tetragonal AlK2F5 [P4/mmm], negative charge carriers (e⁻)
functional: r2SCAN + spin-orbit coupling
Seebeck coefficient α for a doping density of 1e+18/cm³ at 600 K: -527 uV/K
Seebeck coefficient α for a doping density of 1e+19/cm³ at 600 K: -331 uV/K
Seebeck coefficient α for a doping density of 1e+20/cm³ at 600 K: -149 uV/K